Simulation summary

## tetragonal Cs2RbTl2Br7 in I4/mmm
r2SCAN+rVV10 results
electric field gradient Vzz at Cs: -2.48 ×10²¹ V/m²
ηQ(Cs): 0.00
magnitude of CQ(Cs): 0.206 MHz
highest nuclear quadrupole resonance frequency of cesium: 0.044 MHz
electric field gradient Vzz at Rb: 0.65 ×10²¹ V/m²
ηQ(Rb): 0.00

## cubic Ce3Au3Sb4 in I-43d
r2SCAN+rVV10 results
electric field gradient Vzz at Sb: -24.0 ×10²¹ V/m²
ηQ(Sb): 0.01
magnitude of CQ(Sb): 315 MHz
highest nuclear quadrupole resonance frequency of antimony: 94.6 MHz

## monoclinic Mo2As3P in Cm
DFT-r2SCAN results
electric field gradient Vzz at P: -6.69 ×10²¹ V/m²
ηQ(P): 0.94

## C2H4BrN3 in P21/c
r2SCAN+rVV10 results
electric field gradient Vzz at Br: 5.65 ×10²¹ V/m²
ηQ(Br): 0.68
magnitude of CQ(Br): 42.1 MHz
highest nuclear quadrupole resonance frequency of bromine: 22.6 MHz

## NaTlSr2Cl6 in R3
r2SCAN+rVV10 results
electric field gradient Vzz at Na: 0.121 ×10²¹ V/m²
ηQ(Na): 0.00
magnitude of CQ(Na): 0.305 MHz
highest nuclear quadrupole resonance frequency of sodium: 0.153 MHz
electric field gradient Vzz at Tl: 6.65 ×10²¹ V/m²
ηQ(Tl): 0.00

## orthorhombic Au3Ga2Bi in Pmmn
DFT-r2SCAN results
electric field gradient Vzz at Ga: -7.88 ×10²¹ V/m²
ηQ(Ga): 0.91
magnitude of CQ(Ga): 32.6 MHz
highest nuclear quadrupole resonance frequency of gallium: 18.4 MHz
electric field gradient Vzz at Bi: 28.3 ×10²¹ V/m²
ηQ(Bi): 0.25

## trigonal KCaLaCl6 in P-31c
r2SCAN+rVV10 results
electric field gradient Vzz at K: 0.43 ×10²¹ V/m²
ηQ(K): 0.00
magnitude of CQ(K): 0.628 MHz
highest nuclear quadrupole resonance frequency of potassium: 0.314 MHz
electric field gradient Vzz at Ca: 0.40 ×10²¹ V/m²
ηQ(Ca): 0.00

## monoclinic Ba2CoO4 in P21/c
r2SCAN+U results
electric field gradient Vzz at Co: 2.65 ×10²¹ V/m²
ηQ(Co): 0.55
magnitude of CQ(Co): 26.9 MHz
highest nuclear quadrupole resonance frequency of cobalt: 5.59 MHz